Calculated properties

| compound | space group | system | theory | isomer shift δ at the Gd site referred to a source embedded in SmPd₃ [mm/s] | quadrupolar coupling constant at the Gd nucleus [mm/s] | Gd-site Vzz [×10²¹ V/m²] | ηQ(Gd) |
|---|---|---|---|---|---|---|---|
| Gd₃AlC | Pm3̄m | 155Gd Mössbauer spectrum | DFT (r2SCAN) | 0.33 | -19.02 | -43.2 | 0.01 |
| CsGdZnO₃ | Cmcm | 155Gd Mössbauer spectrum | DFT (r2SCAN) | 0.50 | 8.81 | 20.0 | 0.50 |
| GdCd₃ | P6₃/mmc | 155Gd Mössbauer spectrum | DFT (r2SCAN) | 0.54 | 2.56 | 5.81 | 0.00 |
| gadolinium oxide bromide (GdOBr) | P4/nmm | 155Gd Mössbauer spectrum | r2SCAN+rVV10 | 0.52 | 6.49 | 14.7 | 0.00 |
| olivine-type NaGdGeO₄ | - | 155Gd Mössbauer spectrum | DFT (r2SCAN) | 0.50 | 7.10 | 16.1 | 0.41 |
| GdTa6Cl18 | R-3 | 155Gd Mössbauer spectrum | r2SCAN+rVV10 | 0.54 | -0.83 | -1.88 | 0.00 |
| GdY₃Ni₄ | Pm | 155Gd Mössbauer spectrum | DFT (r2SCAN) | 0.06 | -4.09 | -9.30 | 0.54 |
| GdMgAg₂ | Fm3̄m | 155Gd Mössbauer spectrum | DFT (r2SCAN) | 0.37 | -0.44 | -0.99 | 0.00 |
| Rb₃GdBr₆ | C2 | 155Gd Mössbauer spectrum | r2SCAN+rVV10 | 0.53 | -0.67 | -1.52 | 0.25 |
| GdBi2O4At | P4/mmm | 155Gd Mössbauer spectrum | DFT (r2SCAN) | 0.54 | -1.92 | -4.36 | 0.00 |
| Ca₃GdSb₃ | Cc | 155Gd Mössbauer spectrum | r2SCAN+rVV10 | 0.50 | -1.55 | -3.53 | 0.37 |
| Gd₃YO₆ | R3̄ | 155Gd Mössbauer spectrum | DFT (r2SCAN) | 0.50 | -7.24 | -16.5 | 0.48 |